Computed values

1. wurtzite MgTe [P63mc]: PBEsol on HSE06 bands + spin-orbit coupling electron mobility at 300 K (mean over directions) 425.1 cm²/(V s), electron mobility at 300 K (in the basal plane) 423.9 cm²/(V s), electron mobility at 300 K (along c) 427.5 cm²/(V s), hole mobility at 300 K (mean over directions) 28.03 cm²/(V s), hole mobility at 300 K (in the basal plane) 26.61 cm²/(V s), hole mobility at 300 K (along c) 30.87 cm²/(V s)
2. Sr2Sn [Fm-3m], at 2 GPa: PBEsol on HSE06 bands + spin-orbit coupling electron mobility at 300 K (mean over directions) 74.31 cm²/(V s), hole mobility at 300 K (mean over directions) 24.69 cm²/(V s)
3. cubic antiperovskite Mg3NSb, pressure: 15 GPa: PBEsol on HSE06 bands + spin-orbit coupling electron mobility at 300 K (mean over directions) 505.1 cm²/(V s), hole mobility at 300 K (mean over directions) 428.0 cm²/(V s)
4. Zn2SiO4 [#121]: PBEsol on HSE06 bands + spin-orbit coupling electron mobility at 300 K (mean over directions) 91.24 cm²/(V s), electron mobility at 300 K (in the basal plane) 90.82 cm²/(V s), electron mobility at 300 K (along c) 92.08 cm²/(V s)
5. CaCd2P2 [#164]: PBEsol on HSE06 bands + spin-orbit coupling electron mobility at 300 K (mean over directions) 780.3 cm²/(V s), electron mobility at 300 K (in the basal plane) 861.5 cm²/(V s), electron mobility at 300 K (along c) 618.0 cm²/(V s), hole mobility at 300 K (mean over directions) 99.53 cm²/(V s), hole mobility at 300 K (in the basal plane) 103.8 cm²/(V s), hole mobility at 300 K (along c) 91.00 cm²/(V s)
6. LiScAuIn [#216]: PBEsol on HSE06 bands + spin-orbit coupling electron mobility at 300 K (mean over directions) 136.2 cm²/(V s), hole mobility at 300 K (mean over directions) 253.9 cm²/(V s)
7. r-BN [#160], pressure: 3 GPa: PBEsol on HSE06 bands + spin-orbit coupling electron mobility at 300 K (mean over directions) 293.2 cm²/(V s), electron mobility at 300 K (in the basal plane) 343.6 cm²/(V s), electron mobility at 300 K (along c) 192.5 cm²/(V s), hole mobility at 300 K (mean over directions) 137.7 cm²/(V s), hole mobility at 300 K (in the basal plane) 187.1 cm²/(V s), hole mobility at 300 K (along c) 39.00 cm²/(V s) [expt.: BN (cubic, F-43m): hole mobility = 500 cm²/(V s) (300 K, p-type, acceptor concentration 5e18 cm-3), hole mobility = 500 cm²/(V s) (5e+18 carriers per cm³, Hall mobility, p-type); BN (cubic, F-43m) at ambient pressure: electron mobility = 200 cm²/(V s) (300 K); BN (zincblende, F-43m): electron mobility = 200 cm²/(V s) (n-type, highest achieved, donor density 6e16 cm-3)]
8. BeS [#164]: PBEsol on HSE06 bands + spin-orbit coupling electron mobility at 300 K (mean over directions) 111.9 cm²/(V s), electron mobility at 300 K (in the basal plane) 158.9 cm²/(V s), hole mobility at 300 K (mean over directions) 43.67 cm²/(V s), hole mobility at 300 K (in the basal plane) 14.25 cm²/(V s), hole mobility at 300 K (along c) 102.5 cm²/(V s)
9. cubic InN: PBEsol on HSE06 bands + spin-orbit coupling electron mobility at 300 K (mean over directions) 11290 cm²/(V s), electron mobility at 300 K (in the strained plane, on average) 11290 cm²/(V s), electron mobility at 300 K (normal to the strained plane) 11290 cm²/(V s), hole mobility at 300 K (mean over directions) 96.42 cm²/(V s), hole mobility at 300 K (in the strained plane, on average) 96.42 cm²/(V s), hole mobility at 300 K (normal to the strained plane) 96.42 cm²/(V s) [expt.: electron mobility = 220 cm²/(V s) (zincblende, 300 K); InN (wurtzite, P63mc): hole mobility = 30 cm²/(V s) (300 K)]
10. AlTe [#160], pressure: 6 GPa: PBEsol on HSE06 bands + spin-orbit coupling electron mobility at 300 K (mean over directions) 151.3 cm²/(V s), electron mobility at 300 K (in the basal plane) 150.2 cm²/(V s), electron mobility at 300 K (along c) 153.6 cm²/(V s), hole mobility at 300 K (mean over directions) 554.3 cm²/(V s), hole mobility at 300 K (in the basal plane) 285.2 cm²/(V s), hole mobility at 300 K (along c) 1093 cm²/(V s)
11. SiGe [#51], pressure: 2 GPa: PBEsol on HSE06 bands + spin-orbit coupling (remark: doubtful) electron mobility at 300 K (mean over directions) 686.1 cm²/(V s), hole mobility at 300 K (mean over directions) 2730 cm²/(V s)
12. zinc blende MgSe, biaxially strained by +1.2% in the (111) plane: PBEsol on HSE06 bands + spin-orbit coupling electron mobility at 300 K (mean over directions) 312.5 cm²/(V s), electron mobility at 300 K (in the strained plane, on average) 316.4 cm²/(V s), electron mobility at 300 K (normal to the strained plane) 304.7 cm²/(V s), hole mobility at 300 K (mean over directions) 21.13 cm²/(V s), hole mobility at 300 K (in the strained plane, on average) 11.80 cm²/(V s), hole mobility at 300 K (normal to the strained plane) 39.79 cm²/(V s)
13. InGa3N4 [#25], pressure: 4 GPa: PBEsol on HSE06 bands + spin-orbit coupling electron mobility at 300 K (mean over directions) 1927 cm²/(V s)
14. Y2SSe2 [#71], biaxially strained by +3% in the (100) plane: PBEsol on HSE06 bands + spin-orbit coupling electron mobility at 300 K (mean over directions) 43.56 cm²/(V s), electron mobility at 300 K (in the strained plane, on average) 29.55 cm²/(V s), electron mobility at 300 K (normal to the strained plane) 71.56 cm²/(V s), hole mobility at 300 K (mean over directions) 49.06 cm²/(V s), hole mobility at 300 K (in the strained plane, on average) 33.09 cm²/(V s), hole mobility at 300 K (normal to the strained plane) 80.99 cm²/(V s)
15. GeSiC2 [#187], pressure: 1.5 GPa: PBEsol on HSE06 bands + spin-orbit coupling electron mobility at 300 K (mean over directions) 187.8 cm²/(V s), electron mobility at 300 K (in the basal plane) 250.8 cm²/(V s), electron mobility at 300 K (along c) 61.85 cm²/(V s), hole mobility at 300 K (mean over directions) 61.47 cm²/(V s), hole mobility at 300 K (in the basal plane) 82.63 cm²/(V s), hole mobility at 300 K (along c) 19.15 cm²/(V s)
16. AlBP2 [#160], pressure: 4.5 GPa: PBEsol on HSE06 bands + spin-orbit coupling (remark: doubtful) electron mobility at 300 K (mean over directions) 561.2 cm²/(V s), electron mobility at 300 K (in the basal plane) 476.6 cm²/(V s), electron mobility at 300 K (along c) 730.3 cm²/(V s), hole mobility at 300 K (mean over directions) 338.1 cm²/(V s), hole mobility at 300 K (in the basal plane) 454.7 cm²/(V s), hole mobility at 300 K (along c) 105.0 cm²/(V s)
17. OsGaAl [#107]: PBEsol on HSE06 bands + spin-orbit coupling electron mobility at 300 K (mean over directions) 130.6 cm²/(V s), electron mobility at 300 K (in the basal plane) 104.8 cm²/(V s), electron mobility at 300 K (along c) 182.3 cm²/(V s), hole mobility at 300 K (mean over directions) 586.7 cm²/(V s), hole mobility at 300 K (in the basal plane) 440.8 cm²/(V s), hole mobility at 300 K (along c) 878.4 cm²/(V s)
18. Mg2ZnN2 [#139]: PBEsol on HSE06 bands + spin-orbit coupling electron mobility at 300 K (mean over directions) 214.8 cm²/(V s), electron mobility at 300 K (in the basal plane) 193.0 cm²/(V s), electron mobility at 300 K (along c) 258.4 cm²/(V s), electron mobility at 300 K (in the strained plane, on average) 225.7 cm²/(V s), electron mobility at 300 K (normal to the strained plane) 193.0 cm²/(V s), hole mobility at 300 K (mean over directions) 27.98 cm²/(V s)
19. SrZn2N2 [#164]: PBEsol on HSE06 bands + spin-orbit coupling electron mobility at 300 K (mean over directions) 835.8 cm²/(V s), electron mobility at 300 K (in the basal plane) 877.3 cm²/(V s), electron mobility at 300 K (along c) 752.8 cm²/(V s), hole mobility at 300 K (mean over directions) 66.33 cm²/(V s), hole mobility at 300 K (in the basal plane) 81.19 cm²/(V s), hole mobility at 300 K (along c) 36.61 cm²/(V s)
20. KGeP [#160]: PBEsol on HSE06 bands + spin-orbit coupling electron mobility at 300 K (mean over directions) 173.5 cm²/(V s), electron mobility at 300 K (in the basal plane) 218.4 cm²/(V s), electron mobility at 300 K (along c) 83.56 cm²/(V s), hole mobility at 300 K (mean over directions) 70.02 cm²/(V s), hole mobility at 300 K (in the basal plane) 18.50 cm²/(V s), hole mobility at 300 K (along c) 173.1 cm²/(V s)
21. BaMg2N2 [#164]: PBEsol on HSE06 bands + spin-orbit coupling electron mobility at 300 K (mean over directions) 44.95 cm²/(V s), electron mobility at 300 K (in the basal plane) 53.55 cm²/(V s), electron mobility at 300 K (along c) 27.76 cm²/(V s)
22. NaBiSSe [#160]: PBEsol on HSE06 bands + spin-orbit coupling electron mobility at 300 K (mean over directions) 98.18 cm²/(V s), electron mobility at 300 K (in the basal plane) 128.5 cm²/(V s), electron mobility at 300 K (along c) 37.51 cm²/(V s)
23. LiZn2GaO4 [#121]: PBEsol on HSE06 bands + spin-orbit coupling electron mobility at 300 K (mean over directions) 186.5 cm²/(V s), electron mobility at 300 K (in the basal plane) 183.6 cm²/(V s), electron mobility at 300 K (along c) 192.4 cm²/(V s)
24. cristobalite-type PNO [#24], biaxially strained by -3% in the (010) plane: PBEsol on HSE06 bands + spin-orbit coupling electron mobility at 300 K (mean over directions) 117.9 cm²/(V s), electron mobility at 300 K (in the strained plane, on average) 106.2 cm²/(V s), electron mobility at 300 K (normal to the strained plane) 141.4 cm²/(V s)
25. YSc2AlN4 [#65], biaxially strained by +2.4% in the (010) plane: PBEsol on HSE06 bands + spin-orbit coupling (remark: doubtful) electron mobility at 300 K (mean over directions) 445.9 cm²/(V s), electron mobility at 300 K (in the strained plane, on average) 578.1 cm²/(V s), electron mobility at 300 K (normal to the strained plane) 181.7 cm²/(V s)
26. CdZnTe2 [R3m]: PBEsol on HSE06 bands + spin-orbit coupling (remark: doubtful) electron mobility at 300 K (mean over directions) 1101 cm²/(V s), electron mobility at 300 K (in the basal plane) 1110 cm²/(V s), electron mobility at 300 K (along c) 1084 cm²/(V s), hole mobility at 300 K (mean over directions) 140.1 cm²/(V s), hole mobility at 300 K (in the basal plane) 177.0 cm²/(V s), hole mobility at 300 K (along c) 66.42 cm²/(V s)
27. SnGeSi6 [#111], biaxially strained by +1.2% in the (001) plane: PBEsol on HSE06 bands + spin-orbit coupling (remark: doubtful) electron mobility at 300 K (mean over directions) 3235 cm²/(V s), electron mobility at 300 K (in the strained plane, on average) 2722 cm²/(V s), electron mobility at 300 K (normal to the strained plane) 4259 cm²/(V s), hole mobility at 300 K (mean over directions) 1357 cm²/(V s), hole mobility at 300 K (in the strained plane, on average) 1256 cm²/(V s), hole mobility at 300 K (normal to the strained plane) 1559 cm²/(V s)
28. MgGeN2 [#156], uniaxially strained by -3% along [0001]: PBEsol on HSE06 bands + spin-orbit coupling electron mobility at 300 K (mean over directions) 609.4 cm²/(V s), electron mobility at 300 K (along the stress) 468.9 cm²/(V s), electron mobility at 300 K (across the stress, on average) 679.6 cm²/(V s)
29. AgAlO2 [P63/mmc], +2.25% shear strain between [11-20] and [0001]: PBEsol on HSE06 bands + spin-orbit coupling electron mobility at 300 K (mean over directions) 100.5 cm²/(V s)
30. chalcopyrite MgSiN2: PBEsol on HSE06 bands + spin-orbit coupling electron mobility at 300 K (mean over directions) 280.0 cm²/(V s), electron mobility at 300 K (in the basal plane) 290.7 cm²/(V s)
31. YScAl2N4 [P2/m], +3.6% biaxial strain in the (001) plane: PBEsol on HSE06 bands + spin-orbit coupling (remark: doubtful) electron mobility at 300 K (mean over directions) 222.8 cm²/(V s), electron mobility at 300 K (in the strained plane, on average) 221.8 cm²/(V s), electron mobility at 300 K (normal to the strained plane) 224.8 cm²/(V s), hole mobility at 300 K (mean over directions) 145.0 cm²/(V s), hole mobility at 300 K (in the strained plane, on average) 110.6 cm²/(V s), hole mobility at 300 K (normal to the strained plane) 213.8 cm²/(V s)
32. RbInO2 [#166], uniaxially strained by +1.5% along [0001]: PBEsol on HSE06 bands + spin-orbit coupling electron mobility at 300 K (mean over directions) 141.3 cm²/(V s), electron mobility at 300 K (along the stress) 109.3 cm²/(V s), electron mobility at 300 K (across the stress, on average) 157.3 cm²/(V s)